Computed values

Formula & Case & Theory & Remark & Vertical emission energy for radiative capture of an electron by the defect in charge state +3 [eV] \\
\hline
monoclinic hafnium oxide & nearest-neighbor W$_\text{Hf}$–Si$_\text{Hf}$ pair, spin magnetic moments of 1 and 0 μB in charge states +3 and +2, respectively & HISS & the same atoms are lower as another defect; such values missed their lab check & 4.39 \\